[r²SCAN-D4//ωB97X-D3(BJ)] gas-phase dissociative ionization e⁻ + Fe(CO)4(NMe3) → Fe(CO)4 + NMe3⁺ + 2 e⁻ (remark: not checked against measurements; the double hybrid and the other functionals disagree; a ground state's spin is unsure): thermochemical threshold energy at 0 K = 8.74 eV
[ωB97M-V//ωB97X-D3(BJ)] gas-phase dissociative ionization e⁻ + Mo(NtBu)2(NMe2)2 → Mo(NtBu)2(NMe2) + NMe2⁺ (rearranged) + 2 e⁻ (remark: not checked against measurements): thermochemical threshold energy at 0 K = 8.85 eV
[B2GP-PLYP-D3(BJ)//ωB97X-D3(BJ)] gas-phase ion-pair formation e⁻ + SnMe3(NiPr2) → SnMe3⁻ + NiPr2⁺ (rearranged) + e⁻ (remark: not checked against measurements): thermochemical threshold energy at 0 K = 5.74 eV
[CCSD(T)//ωB97X-D3(BJ)] gas-phase ion-pair formation e⁻ + Sc(NH2)(OEt)2 → Sc(OEt)2⁺ + NH2⁻ + e⁻ (remark: not checked against measurements): thermochemical threshold energy at 0 K = 9.22 eV
[ωB97M-V//ωB97X-D3(BJ)] gas-phase dissociative ionization e⁻ + Nb(tBu)Cl4 → Nb(tBu)Cl3 + Cl⁺ + 2 e⁻ (remark: not checked against measurements): thermochemical threshold energy at 0 K = 15.76 eV
[ωB97M-V//ωB97X-D3(BJ)] dissociative electron attachment to gas-phase Mo(CO)5(py) yielding Mo(CO)5⁻ and pyridine, py: pyridine (remark: not checked against measurements): thermochemical threshold energy at 0 K = -0.43 eV
[PBE0-D3(BJ)//ωB97X-D3(BJ)] gas-phase dissociative ionization e⁻ + SeH(NHtBu) → SeH + NHtBu⁺ (rearranged) + 2 e⁻ (remark: not checked against measurements): thermochemical threshold energy at 0 K = 7.14 eV
[CCSD(T)//ωB97X-D3(BJ)] gas-phase dissociative ionization e⁻ + Mn(allyl)2 → Mn(allyl) + allyl⁺ + 2 e⁻ (remark: not checked against measurements; some of this molecule's thresholds have a large triples correction; a ground state's spin is unsure): thermochemical threshold energy at 0 K = 10.29 eV
[B2GP-PLYP-D3(BJ)//ωB97X-D3(BJ)] gas-phase dissociative ionization e⁻ + V(SiMe3)Cl3 → V(SiMe3)Cl2 + Cl⁺ + 2 e⁻ (remark: not checked against measurements; spin-contaminated): thermochemical threshold energy at 0 K = 16.51 eV
[r²SCAN-D4//ωB97X-D3(BJ)] gas-phase ion-pair formation e⁻ + MgCp(OSiMe3) → MgCp⁺ + OSiMe3⁻ + e⁻ (remark: not checked against measurements): thermochemical threshold energy at 0 K = 8.62 eV
[CCSD(T)//ωB97X-D3(BJ)] gas-phase dissociative electron attachment e⁻ + P(NMe2)3 → P(NMe2)2 + NMe2⁻ (remark: not checked against measurements): thermochemical threshold energy at 0 K = 2.50 eV
[r²SCAN-D4//ωB97X-D3(BJ)] gas-phase dissociative electron attachment e⁻ + TaCl4(hfac) → TaCl4 + hfac⁻, hfac: hexafluoroacetylacetonato (remark: not checked against measurements): thermochemical threshold energy at 0 K = 0.29 eV